Simulation summary

PBE0-D3(BJ)/SMD//B3LYP-D4 with no outer waters and a literature proton hydration energy run on acid dissociation [BiCl(H₂O)₇]²⁺ ⇌ [BiCl(OH)(H₂O)₄]⁺ + 2 H₂O + H⁺ in water (remark: the same calculation in ωB97M-V/SMD missed its lab check; the method's mean absolute error on like measurements is 4.1 log units) finished: pKa value at 25 °C = 0.8